bare amorphous HfO2, etch step SF4(g) → 2 F (each on 1 Hf) + SF2 (on 1 O) (SF4 breaking its S-F bond), 1.19 nm² cell
functional: HSE06-D3(BJ)//r²SCAN+rVV10
remark: not checked against measurements; one patch of a glass that a learned potential made
reaction energy referenced to the separated reactants: -3.54 eV

IrF6 + H → IrF5 + HF reaction with all species adsorbed on Al/Ir-terminated IrAl(110)
functional: rev-vdW-DF2
remark: this method puts whole depositions too far uphill; the surface itself rearranges
reaction energy E_rxn, non-interacting separate adsorbates: -1.11 eV

decomposition of surface-bound COOH to surface-bound CO2 and hydrogen adatom on Ir(111)
functional: rev-vdW-DF2
remark: not checked against measurements
reaction energy E_rxn, non-interacting separate adsorbates: 0.29 eV

dissociation of adsorbed CH into C* and H* on Rh(211)
functional: RPBE//rev-vdW-DF2
remark: not checked against measurements
reaction energy E_rxn, non-interacting separate adsorbates: -0.11 eV